Calculations on the reaction Te (adatom) + Ge (top layer) → Te (top layer) + Ge (adatom) (incorporation of an adatom) on clean Si(001)-2×1, with its top layer of Ge (computational cell spanning 2.36 nm^2) with r2SCAN+rVV10 (remark: its k-points omit Γ, so the gap may be too wide) yield a highest occupied level of the slab (with Te as an adatom, relative to vacuum) of -5.32 eV and a lowest unoccupied level of the slab (with Te as an adatom, relative to vacuum) of -4.50 eV.
Calculations on gaseous Ru(NH2)2 (name: diamidoruthenium) with ωB97X-D3(BJ) (remark: a ground state's spin is unsure) yield a zero-point energy of 1.396 eV, a lowest harmonic wavenumber of 148 cm-1 and a highest harmonic wavenumber of 3610 cm-1.
With rev-vdW-DF2//PBE0-D3(BJ), we obtain for the gas-phase reaction Rh(C2H4)2(acac) → Rh(C2H4)(acac) + C2H4 (acac: acetylacetonate) (remark: not checked against measurements) a reaction enthalpy at 298 K of 179.5 kJ/mol.
Calculations on near-interface Sn_Ga with added F in a-SiO₂/a-InGaZnO₄ (model 2) (at a depth of 2.5 Å in amorphous InGaZnO₄ from interface 1) with r2SCAN (remark: one site in one model; includes a wider rearrangement of the stack; not checked against measurements) yield a passivation reaction energy (negative if exothermic) exchanging atoms with F2 molecules (Fermi level at mid-gap of amorphous InGaZnO4) of -2.06 eV and a passivation reaction energy (negative if exothermic) from HF, releasing 1/2 H2 (Fermi level at mid-gap of amorphous InGaZnO4) of 0.76 eV.
With scalar-relativistic r2SCAN, we obtain for an isolated system of one neutral aluminum atom and one neutral bismuth atom (lowest-lying state found, central collision (b = 0), energy in the centre-of-mass frame) (remark: not checked against measurements) a distance of closest approach (at 300 eV) of 0.830 Å, a distance of closest approach (at 1000 eV) of 0.584 Å and a distance of closest approach (at 3000 eV) of 0.4043 Å.
Calculations on InAs in F-43m (in tension along [110], other stresses relaxed) with RPBE (remark: not checked against measurements) yield an engineering tensile strain at the peak stress of 27.5 %.
Calculations on an O atom (bonded to 4 Zn; 3.18 Å from the defect) at an O vacancy holding two H (charge +2; as one H on metal and a hydroxyl; the missing O was bonded to 2 In and 2 Zn; nearest metals Zn at 1.9 Å, In at 2.0 Å, In at 2.3 Å, Zn at 3.0 Å and Zn at 3.5 Å) in a-InZnO (In:Zn = 1:2) with HSE06 on r2SCAN geometries (remark: such values missed their lab check; a learned potential made the glass; the sign means little, as η is near 1) yield a quadrupole coupling C_Q of ¹⁷O of 1.89 MHz.
With LDA, we obtain for o-HfO₂:Zr (Pca2₁, 75% of cations) with the dopants filling successive neighbouring cation planes stacked along [100] (stress-free Zr₂₄Hf₈O₆₄ supercell, lowest-barrier unconstrained polarization reversal pathway found in 32 f.u.) (remark: not checked against measurements) a switching barrier of 46.1 meV per formula unit.
Calculations on one Ca atom on free-standing graphene with a divacancy with rev-vdW-DF2 on r2SCAN+rVV10 geometries (remark: not checked against measurements) yield a barrier to pass through the sheet from where it lands of 3.25 eV.
With r2SCAN, we obtain for an O atom (bonded to 1 In, 2 Ga and 1 Zn; 2.88 Å from the defect) at an O vacancy holding one H (charge +1; as H on metal; the missing O was bonded to 1 In, 2 Ga and 1 Zn; nearest metals Ga at 1.8 Å, Ga at 2.1 Å, In at 2.2 Å, Zn at 2.4 Å and Zn at 3.6 Å) in a-InGaZnO (In:Ga:Zn = 1:2:1) (remark: not checked against measurements; a learned potential made the glass; without the cell's charged background, about 0.2 eV higher per unit of positive charge; with the core hole its sign may differ) an initial-state O 1s binding-energy shift (relative to its element's mean in the defect-free film) of 0.33 eV and an initial-state O 1s binding-energy shift (relative to the same atom without the defect) of -0.09 eV.
Calculations on an O atom (bonded to 2 In and 2 Ga at 1.90 to 2.15 Å) in a-InGaO (In:Ga = 1:1) (defect-free, melt-quenched sample 2) with LAK on r2SCAN geometries (remark: such values missed their lab check; a learned potential made the glass) yield a quadrupole coupling C_Q of ¹⁷O of 1.66 MHz.
Calculations on the v_In–N_P center in zinc blende InP in F-43m (ground-state configuration in each charge state) with HSE06 yield a lowest principal value of the elastic dipole (positive if it expands the crystal) (charge -3, Fermi level at the valence band top) of -15.7 eV, a middle principal value of the elastic dipole (positive if it expands the crystal) (charge -3, Fermi level at the valence band top) of -15.7 eV and a highest principal value of the elastic dipole (positive if it expands the crystal) (charge -3, Fermi level at the valence band top) of -10.0 eV.
Calculations on I⁻ production by DEA to gas-phase RuI(CO)₃ with Ru(CO)₃ as the neutral fragment with CCSD(T)//ωB97X-D3(BJ) (remark: not checked against measurements) yield a thermochemical threshold energy at 0 K of -0.53 eV.
With harmonic transition-state theory on RPBE//rev-vdW-DF2, we obtain for the bond scission of adsorbed Al(CH₃)₂ClF that gives Al(CH₃)ClF* and CH₃* on the Al-terminated (110) surface of Al₃Ta a log10 of the forward rate constant in s⁻¹ (200 °C) of -0.5, a log10 of the forward rate constant in s⁻¹ (300 °C) of 1.6, a log10 of the forward rate constant in s⁻¹ (400 °C) of 3.0 and a log10 of the backward rate constant in s⁻¹ (300 °C, per site at unit coverages) of 0.8.
With DD-r2SCAN, we obtain for v_Ga in zinc blende GaAs (net magnetization 1 μB (q = -2), 0 μB (q = -3)) a transition level above valence band (-2/-3) of 0.75 eV and a transition level below conduction band (-2/-3) of 0.60 eV.
With HSE06 ΔSCF on r2SCAN geometries, we obtain for an In atom (with a share of the trapped electrons; neighbours O at 2.18, 2.21 and 2.21 Å; nearest metal Zn at 2.65 Å; 3.98 Å from the defect) at an O vacancy holding one H (charge -1; as H on metal; the missing O was bonded to 2 In and 2 Zn; nearest metals Zn at 1.8 Å, Zn at 1.9 Å, In at 2.1 Å, In at 2.5 Å and Zn at 3.6 Å) in a-InGaZnO (In:Ga:Zn = 4:2:3) (remark: not checked against measurements; a learned potential made the glass; it may ionize in a larger cell; metals trap two of the electrons, and in HSE06 such forms are almost never as stable as charge +1; without the cell's charged background, about 0.2 eV higher per unit of positive charge) a core-level In 3d binding-energy shift (relative to its element's mean in the defect-free film) of -0.38 eV.